Crystal	Case	Method	Remark	Result
amorphous HfO2 surface with an OH density of 6.7 nm⁻²	reaction [C8H17S]* + HfCp(NMe2)3 → NMe2* + [C8H17S]Hf(C5H5)(NMe2)2 (HfCp(NMe2)3 = (cyclopentadienyl)tris(dimethylamido)hafnium) at a full inhibitor layer of 1-octanethiol (bound by OctSH + OH* → C8H17S* + H2O; 4.2 per nm²), less one molecule per cell,, 1.19 nm² cell	HSE06-D3(BJ)//r2SCAN+rVV10	not checked against measurements; from a constrained structure, not a true saddle; one patch of a glass that a learned potential made	energy of the transition state with respect to the separated reactants 0.46 eV; activation barrier from the adsorbed state 1.33 eV
clean W(110) surface	reaction [C2H3O2]* + MoO2(acac)2 → acac* + [C2H3O2]MoO2(acac)* (MoO2(acac)2 = bis(acetylacetonato)dioxomolybdenum) at a full inhibitor layer of acetic acid (bound by AcOH → C2H3O2* + ½ H2; 7.4 per nm²), 1.48 nm² cell	rev-vdW-DF2//r2SCAN+rVV10	not checked against measurements; a surface atom is drawn up, over an unknown barrier; from a constrained structure, not a true saddle	energy of the transition state with respect to the separated reactants 6.53 eV; activation barrier from the adsorbed state 7.24 eV
clean Cu(111) surface	reaction [C6H5N]H* + Ta(NMe2)5 → [C6H5N]Ta(NMe2)4* + HNMe2 (Ta(NMe2)5 = pentakis(dimethylamido)tantalum) at a full inhibitor layer of aniline (bound by aniline → C6H6N* + ½ H2; 5.4 per nm²), 1.48 nm² cell	r2SCAN+rVV10	not checked against measurements; a lower path may exist; an inhibitor lifts off the surface, over an unknown barrier; from a constrained structure, not a true saddle; includes a rearrangement of the surface; its electronic state is in doubt	energy of the transition state with respect to the separated reactants 7.42 eV; activation barrier from the adsorbed state 8.05 eV
clean Mo(110) surface	reaction AlCl3 → AlCl3* (between the inhibitors) at a full inhibitor layer of butanethiol (bound by BuSH → C4H9S* + ½ H2; 5.9 per nm²), less one molecule per cell,, 1.54 nm² cell	r2SCAN+rVV10	not checked against measurements; the top may be a constrained point on the way into the layer	energy of the transition state with respect to the separated reactants -0.08 eV; activation barrier from the adsorbed state 0.42 eV
amorphous Al2O3 surface with an OH density of 7.2 nm⁻²	reaction O-H* + InMe3 → O-InMe2* + CH4 (InMe3 = trimethylindium) at a full inhibitor layer of aniline (bound by aniline + OH* → C6H6N* + H2O; 4.5 per nm²), 1.11 nm² cell	optB88-vdW//r2SCAN+rVV10	not checked against measurements; one patch of a glass that a learned potential made; the slab has a lower form	energy of the transition state with respect to the separated reactants 0.96 eV; activation barrier from the adsorbed state 1.52 eV; inhibitor-induced shift in transition-state energy (inhibited minus uninhibited surface, each at its best site) 1.84 eV; ΔEr for forming the adsorbed products from the non-interacting reactants 0.22 eV; energy of the separated products relative to the separated reactants -1.51 eV
bare TiN(100) surface	reaction Ru(EtCp)2 → C14H17Ru* + H* (by C-H scission, on the surface's metal atoms; Ru(EtCp)2 = bis(ethylcyclopentadienyl)ruthenium) at a full inhibitor layer of (dimethylamino)dimethyl(octyl)silane (bound by SiMe2(nOct)(NMe2) → SiC12H28N* + ½ H2; 1.1 per nm²), 1.78 nm² cell	rev-vdW-DF2//r2SCAN+rVV10	not checked against measurements	energy of the transition state with respect to the separated reactants 1.32 eV; inhibitor-induced shift in transition-state energy (inhibited minus uninhibited surface, each at its best site) 0.83 eV; ΔEr for forming the adsorbed products from the non-interacting reactants 1.16 eV
clean Ru(0001) surface	reaction [C3H4F3S]* + Hf(NMe2)4 → NMe2* + [C3H4F3S]Hf(NMe2)3 (Hf(NMe2)4 = tetrakis(dimethylamido)hafnium) at a full inhibitor layer of CF3C2H4SH (bound by CF3C2H4SH → C3H4SF3* + ½ H2; 5.7 per nm²), 1.57 nm² cell	r2SCAN+rVV10	not checked against measurements; a surface atom is drawn up, over an unknown barrier; an inhibitor lifts off the surface, over an unknown barrier; from a constrained structure, not a true saddle	energy of the transition state with respect to the separated reactants 7.61 eV; activation barrier from the adsorbed state 8.14 eV
amorphous Si3N4 with 4.3 NH2 and 4.3 NH per nm²	reaction [C8H17O3P]H* + HfCl4 → [C8H17O3P]HfCl3* + HCl at a full inhibitor layer of octylphosphonic acid (bound by OctPO3H2 + NH2* → PC8H18O3* + NH3; 4.3 per nm²), 1.16 nm² cell	rev-vdW-DF2//r2SCAN+rVV10	not checked against measurements; from a constrained structure, not a true saddle; its edge-sharing tetrahedra may be unusually reactive; one patch of a glass that a learned potential made; the slab has a lower form; the top may be a constrained point on the way into the layer	energy of the transition state with respect to the separated reactants 1.49 eV
amorphous SiO2 surface with an OH density of 4.1 nm⁻²	reaction Si(OH)(OtBu)3 → C12H27O4Si* + H* (by O-H scission, and then H2O leaves to the gas; Si(OH)(OtBu)3 = tris(tert-butoxy)(hydroxy)silane) at a full inhibitor layer of (dimethylamino)trimethylsilane (bound by SiMe3(NMe2) + H* → SiC3H9* + C2H7N; 2.8 per nm²), 1.45 nm² cell	optB88-vdW//r2SCAN+rVV10	not checked against measurements; a higher saddle may lie on the way; an unconfirmed saddle; one patch of a glass that a learned potential made; the slab has a lower form	energy of the transition state with respect to the separated reactants 1.90 eV; activation barrier from the adsorbed state 2.94 eV; inhibitor-induced shift in transition-state energy (inhibited minus uninhibited surface, each at its best site) 2.44 eV
clean CoSi2(111) terminated by a Si-Co-Si trilayer	reaction [C4H9S]* + Hf(NMe2)4 → NMe2* + [C4H9S]Hf(NMe2)3 (Hf(NMe2)4 = tetrakis(dimethylamido)hafnium) at a full inhibitor layer of butanethiol (bound by BuSH → C4H9S* + H*; 3.6 per nm²), 1.10 nm² cell	optB88-vdW//r2SCAN+rVV10	not checked against measurements; a higher saddle may lie on the way; from a constrained structure, not a true saddle; the true top may be higher	energy of the transition state with respect to the separated reactants 2.50 eV; activation barrier from the adsorbed state 3.62 eV
Si(100)-(2×1), with one Cl on each dimer atom	reaction Cl* + MoOCl4 → MoOCl5* (bound by one of its O in the place of that Cl), 1.18 nm² cell	HSE06-D3(BJ)//r2SCAN+rVV10 with a ωB97M-V cluster correction	r2SCAN+rVV10 missed its lab check on barriers	energy of the transition state with respect to the separated reactants 0.78 eV